Calculated properties

When Ti3Ta2NbMn6Ge5Si (space group Amm2, orthorhombic) is calculated with r2SCAN meta-GGA, the formation energy from the elements is -0.51 eV/atom.